## Mo13S25 [Pmma]
r²SCAN+D4 results
E_f: -0.94 eV/atom

## La2OsPtAl2 [Pmc21]
DFT-r2SCAN results
E_f: -0.75 eV/atom

## Tl31Bi(P2O7)8 [Cm]
DFT-r2SCAN results
E_f: -1.77 eV/atom

## K3Sr5Ge4Ta4O24 [P-43m, No. 215]
DFT-r2SCAN results
E_f: -2.70 eV/atom

## wolframite-type ScNbO4 [P2/c]
r²SCAN+rVV10 results
E_f: -3.42 eV/atom

## titanium pyroarsenate [P21/c, No. 14]
DFT-r2SCAN results
E_f: -1.89 eV/atom

## ScRhV2O8 [C2/m, No. 12]
r²SCAN+U results
E_f: -2.42 eV/atom

## HoErHfB6 [P6mm, No. 183]
r²SCAN+rVV10 results
E_f: -0.86 eV/atom

## HfTi2N3 [I4/mmm]
DFT-r2SCAN results
E_f: -1.91 eV/atom

## CuMg2AlTe4 [I-4, No. 82]
r²SCAN+rVV10 results
E_f: -0.69 eV/atom

## NaLi2Tl3Cu2In2S10 [C2, No. 5]
DFT-r2SCAN results
E_f: -0.70 eV/atom

## ScTa4C4 [I4/m, No. 87]
DFT-r2SCAN results
E_f: -0.79 eV/atom

## Ta6C2NCl6 [P-31m, No. 162]
r²SCAN+rVV10 results
E_f: -1.13 eV/atom

## Sc15VRu8OsPt7 [R3m, No. 160]
DFT-PBEsol results
E_f: -0.84 eV/atom

## Heusler MgPd2Sb
r²SCAN+rVV10 results
E_f: -0.59 eV/atom

## copper sulfate [Pnma, No. 62]
r²SCAN+rVV10 results
E_f: -1.26 eV/atom
lab value: formation enthalpy = -769.9 kJ/mol (orthorhombic, 298 K)

## Zn20BeS20 [P1]
r²SCANh results
E_f: -0.96 eV/atom

## Ca4Al2Sb2Se3 [P63/mmc, No. 194]
DFT-r2SCAN results
E_f: -1.51 eV/atom

## CaLaTe2 [P4/mmm, No. 123]
r²SCAN+rVV10 results
E_f: -1.85 eV/atom

## Ti2Ag2C [R-3m, No. 166]
DFT-r2SCAN results
E_f: -0.43 eV/atom

## KSr4P2I3 [R-3m, No. 166]
DFT-r2SCAN results
E_f: -1.68 eV/atom

## Ti12Co14Al33 [P4/mmm, No. 123]
DFT-r2SCAN results
E_f: -0.50 eV/atom

## Li2MgGeSe4 [I-4]
DFT-r2SCAN results
E_f: -1.06 eV/atom

## Ta4RePt2 [P21/m]
DFT-r2SCAN results
E_f: -0.44 eV/atom

## CsPd15BS2 [P1]
DFT-r2SCAN results
E_f: -0.22 eV/atom

## 4H-indium nitride [P63mc, No. 186]
r²SCAN+rVV10 results
E_f: -0.14 eV/atom
lab value: InN (wurtzite, P63mc): formation enthalpy = -21 kJ/mol (298 K)

## RaCd30SeS30 [R-3, No. 148]
r²SCANh results
E_f: -0.79 eV/atom

## BaRhPdInPb [P4/nmm, No. 129]
DFT-r2SCAN results
E_f: -0.53 eV/atom

## RbSnBr3 [Pnma]
HSE06+D3 results
E_f: -1.30 eV/atom

## Sc2PbC MAX phase
DFT-r2SCAN results
E_f: -0.75 eV/atom

## CaPd4Al [P4/mmm, No. 123]
DFT-r2SCAN results
E_f: -0.74 eV/atom

## CaHgO2 [R-3m]
HSEsol results
E_f: -1.82 eV/atom